Computed values

We ran harmonic transition-state theory on RPBE//rev-vdW-DF2 on the elementary step MoF6* → MoF5* + F* on B-covered Mo(110) with 23.2 preadsorbed B atoms per nm² (supercell area of 1.12 nm²) (remark: a ligand has nearly left the adsorbed molecule; only an estimate, as no saddle converged; may be too fast, as any rise to the separated fragments isn't counted) and found that its log10 of the backward rate constant in site⁻¹ s⁻¹ at 300 °C and unit coverages is 5.0. When the elementary step Si2H6* → SiH3SiH2* + H* on O-covered Ru(0001) with 5.9 preadsorbed O atoms per nm² (supercell area of 1.02 nm²) is calculated with harmonic transition-state theory on rev-vdW-DF2 (remark: this method missed its lab check on clean surfaces' barriers; an adsorbate has partly split), the log10 of the backward rate constant in site⁻¹ s⁻¹ at 300 °C and unit coverages is 12.7. When the reaction cyclo[CH(SiI2)CHCHCHCH]* → (Cp)* + SiI2* on Si-terminated tetragonal MoSi2(112) is calculated with harmonic transition-state theory on optB88-vdW//rev-vdW-DF2 (remark: the same calculation in rev-vdW-DF2 missed its lab check on barriers; the surface itself rearranges; a pose with a barely broken bond is lower), the log10 of the backward rate constant in site⁻¹ s⁻¹ at 300 °C and unit coverages is 8.0.